First-principles data

NiTaVO6 (nickel tantalum vanadium oxide) (space group C2/m)
functional: r²SCAN
bulk modulus: 157 GPa

BeThSbN (space group P4/nmm)
functional: r²SCAN
density: 7.91 g/cm³
cohesive energy: 5.35 eV/atom

alpha-Mo3Gd2O12
functional: r²SCAN
shear modulus: 29 GPa
Young's modulus: 78 GPa

Ba2MnTe6 (space group Amm2), wavelength: 633, thickness: 10
functional: r²SCAN+rVV10
yellowness b*: 31
chroma C*: 32
share of sunlight that a flat surface absorbs: 42 %
transmittance of daylight through a film 10 nm thick: 81 %
width of the hyperbolic range of photon energy: 2.03 eV
contrast of the reflectance between polarisations at 633 nm: 62 points

YAl3C3 (yttrium aluminum carbide) (space group P63/mmc)
functional: HSE
theoretical band gap: 0.60 eV

Y2AlTeSeBr3Cl2 (space group C2)
functional: HSE
theoretical least direct gap: 3.56 eV

GeS2 (space group P-4m2), (001) surface
functional: r²SCAN+rVV10
ionization energy: 5.92 eV

Cu3Mo2O9 (space group Pnma)
functional: r²SCAN+U
formation energy: -1.44 eV/atom